First-principles data

| formula | symmetry | case | theory | remark | result |
|---|---|---|---|---|---|
| hexagonal W2Cr2CN3 | P-6m2 | Si_C center, 1 in 4 | optB86b-vdW | - | DOS within ~0.4 eV of E_F 0.569 states/eV per atom |
| trigonal ordered Ba0.75Sr0.25Si2 | P-3m1 | - | HSE06 | - | DOS within ~0.4 eV of E_F 0.182 states/eV per atom |
| ScCu4Al | F-43m | - | GAM | - | DOS within ~0.4 eV of E_F 0.308 states/eV per atom |
| quadruple perovskite GdMn4Cu3O12 | - | Gd_Cu^{0} center, 40-atom cell | PBEsol | - | DOS within ~0.4 eV of E_F 0.355 states/eV per atom; spin polarisation in the vicinity of the Fermi level 11.34 %; total spin magnetic moment of the cell 40.1 μB; largest on-site spin moment 6.896 μB |
| tetragonal MgPt5As (magnesium platinum arsenide) | P4/mmm | Si_As center, 1 in 4 | TPSS | - | DOS within ~0.4 eV of E_F 0.482 states/eV per atom |
| cubic intermetallic Ir2ZnGa | Fm-3m | Sn_Ga center, 1 in 8 | PBEsol | doubtful | DOS within ~0.4 eV of E_F 0.274 states/eV per atom |
| monoclinic Ca2AlF8 (calcium aluminum fluoride) | C2/m | - | r²SCAN+D3(BJ)-ATM | - | DOS within ~0.4 eV of E_F 1.042 states/eV per atom |
| orthorhombic intermetallic Y4Au3Al | Pmm2 | Vac_Al^{0} center, 32-atom cell | HSE06 | - | DOS within ~0.4 eV of E_F 0.642 states/eV per atom |
| orthorhombic HfTiSi (hafnium titanium silicide) | Pnma | Vac_Si^{0} center, 24-atom cell | r²SCAN | - | DOS within ~0.4 eV of E_F 0.896 states/eV per atom |
| LaAgIn5 | P4/mmm | neutral La-on-Ag antisite, 28-atom cell | PBEsol | - | DOS within ~0.4 eV of E_F 0.515 states/eV per atom |
| rhombohedral PuB2C | R-3m | C_B^{0} center, 24-atom cell | r²SCAN | - | DOS within ~0.4 eV of E_F 0.601 states/eV per atom; spin polarisation in the vicinity of the Fermi level 65.93 %; total spin magnetic moment of the cell 28.15 μB; largest on-site spin moment 4.346 μB |
| rhombohedral Ti13Mo13Si2C24 | R3 | close pair | PBEsol | doubtful: the cells may differ in a second way, such as a distortion that only some of them made, so their differences needn't come from the stated change | DOS within ~0.4 eV of E_F 0.135 states/eV per atom |
| Fe6Co3Pt2Ni | P4mm | - | TM | - | DOS within ~0.4 eV of E_F 0.759 states/eV per atom; spin polarisation in the vicinity of the Fermi level -56.72 %; largest on-site spin moment 2.960 μB |
| tetragonal Pd2Ni2GeSi | P4mm | Vac_Pd^{0} center (next to 4 Ge, 4 Ni, 4 Pd and 1 Si), 24-atom cell | PBEsol | - | DOS within ~0.4 eV of E_F 0.262 states/eV per atom |
| Zr3GaN | Cmcm | H substituting for N, 1 in 6 | LDA | - | DOS within ~0.4 eV of E_F 0.687 states/eV per atom |
| tetragonal intermetallic NpPd5Al2 | I4/mmm | In_Al center, 25% In | MS-PBEl | not the ground state | DOS within ~0.4 eV of E_F 0.673 states/eV per atom; spin polarisation in the vicinity of the Fermi level 61.72 %; total spin magnetic moment of the cell 6.762 μB; largest on-site spin moment 3.320 μB |
| triclinic La6As3TeSe2 | P-1 | - | HSE12s | - | DOS within ~0.4 eV of E_F 0.331 states/eV per atom |
| Sc2BiO2 | I4/mmm | - | r²SCAN+SOC | - | DOS within ~0.4 eV of E_F 0.125 states/eV per atom |
| tetragonal Sc4Bi4Te3Se | I4mm | - | PBEsol | - | DOS within ~0.4 eV of E_F 0.358 states/eV per atom |
| rocksalt titanium(IV) carbide | - | Cr_Ti center, 6.25% Cr | HSE06 | - | DOS within ~0.4 eV of E_F 0.218 states/eV per atom |
| trigonal BaGeOsO6 | P312 | - | PBEsol | - | DOS within ~0.4 eV of E_F 0.573 states/eV per atom |
| Hf3TiAl8 | R3m | - | TM | - | DOS within ~0.4 eV of E_F 0.406 states/eV per atom |
| rhombohedral intermetallic IrCo | R3m | Ru_Co center (site 4 of 4), 25% Ru | optB88-vdW | not the ground state | DOS within ~0.4 eV of E_F 1.176 states/eV per atom; spin polarisation in the vicinity of the Fermi level -19.96 %; total spin magnetic moment of the cell 4.705 μB; largest on-site spin moment 1.578 μB |
| rhombohedral Ta3WO6 (tantalum tungsten oxide) | R3 | Ti_Ta center (site 3 of 3), 1 in 12 | r²SCAN | doubtful: the cells may differ in a second way, such as a distortion that only some of them made, so their differences needn't come from the stated change | DOS within ~0.4 eV of E_F 0.397 states/eV per atom |